Computed values

r2SCAN on HSE06 geometries predicts that a substitutional nitrogen impurity at the oxygen site complexed with a substitutional magnesium impurity at the aluminum site in θ-alumina (C2/m, #12) (charge +1, spin 1/2, on the O site with 3 Al at a mean 1.83 Å and the Al site with 6 O at a mean 1.93 Å, about C1 symmetry, nucleus: O with 1 N at 1.38 Å and 2 Al at 1.86 to 2.23 Å, 1.38 Å from the atom with the most spin) has a ¹⁷O NQCC of -11.9 MHz and an atomic spin population (Voronoi partitioning) of 0.193 electrons.
HSE predicts that a substitutional iridium impurity at the titanium site in rutile titanium dioxide (charge +1, spin 1, about D2h symmetry, nucleus: O with 3 Ti at 1.94 to 1.98 Å, 4.57 Å from the atom with the most spin, mean of 8 alike) (remark: the sign means little, as η is near 1) has a ¹⁷O NQCC of 1.58 MHz and a quadrupolar asymmetry parameter ηQ of 0.93.
r2SCAN on HSE06 geometries gives N on O's site next to a vacancy of La in hexagonal La2O3 (P-3m1) (charge -3, spin 1/2, on the O site with 6 La at a mean 2.73 Å, about C1 symmetry, nucleus: O with 4 La at 2.36 to 2.40 Å, 3.0 Å from the atom with the most spin) a ¹⁷O NQCC of 0.31 MHz and an atomic spin population (Voronoi partitioning) of 0.004 electrons.
r2SCAN on HSE06 geometries gives a substitutional zinc impurity at the yttrium site in bixbyite yttrium oxide (charge +1, spin 1, on the Y site with 6 O at a mean 2.28 Å, about C2 symmetry, nucleus: O with 1 Zn at 2.17 Å and 3 Y at 2.32 to 2.38 Å, 2.94 Å from the atom with the most spin, mean of 2 alike) (remark: a lower, rearranged state exists) a ¹⁷O NQCC of -3.60 MHz and an atomic spin population (Voronoi partitioning) of 0.103 electrons.
DD-PBE0 on HSE06 geometries gives a substitutional yttrium impurity at the hafnium site complexed with a substitutional aluminum impurity at the hafnium site in m-hafnium oxide (charge -1, spin 1/2, about C1 symmetry, nucleus: O with 3 Hf at 2.04 to 2.13 Å, 4.9 Å from the atom with the most spin) (remark: this charge is never the stable one; the sign means little, as η is near 1) a ¹⁷O NQCC of -0.64 MHz.
r2SCAN on HSE06 geometries predicts that a substitutional nitrogen impurity at the oxygen site complexed with a substitutional aluminum impurity at the silicon site in zircon-type ZrSiO4 (charge +3, spin 1/2, about C1 symmetry, nucleus: O with 1 Si at 1.63 Å and 2 Zr at 2.16 to 2.23 Å, 3.17 Å from the atom with the most spin) has a ¹⁷O NQCC of -2.21 MHz and an atomic spin population (Voronoi partitioning) of 0.006 electrons.
r2SCAN on HSE06 geometries predicts that a substitutional magnesium impurity at the gallium site complexed with a substitutional aluminum impurity at the gallium site in beta-gallium oxide (C2/m, #12) (charge 0, spin 1/2, on the Ga site with 6 O at a mean 2.00 Å and the Ga site with 6 O at a mean 2.00 Å, about C1 symmetry, nucleus: O with 1 Ga at 1.93 Å, 1 Al at 2.00 Å and 1 Mg at 2.17 Å, with the most spin) has a ¹⁷O NQCC of -10.6 MHz and an atomic spin population (Voronoi partitioning) of 0.702 electrons.
r2SCAN on HSE06 geometries predicts that a native oxygen interstitial complexed with a substitutional gallium impurity at the indium site in bixbyite indium oxide (charge +1, spin 1/2, on the In site with 6 O at a mean 2.19 Å, about C1 symmetry, nucleus: O with 1 O at 1.32 Å and 2 In at 2.23 Å, 1.32 Å from the atom with the most spin) has a ¹⁷O NQCC of -14.5 MHz and an atomic spin population (Voronoi partitioning) of 0.344 electrons.